Calculated properties

Si(100)-(2×1) with coadsorbed OH and H (one pair per dimer, all OH along one edge of the dimer row), gain peak (mostly the symmetric C-H stretch of CH3 bonded to N) in the infrared difference spectrum (after less before, reacting groups only, field normal to the surface, 20 cm-1 line width) of the step O-H* + Hf(NEtMe)4 → O-Hf(NEtMe)3* + HNEtMe, 1.2 nm² per periodic cell
functional: r2SCAN+rVV10
remark: not checked against measurements; this method's intensities are noisy on Si and Ge, and weak ones by twofold or more; the product may have lower forms
per-cell gain in infrared absorption intensity, given as that of one equally tall line: 93 km/mol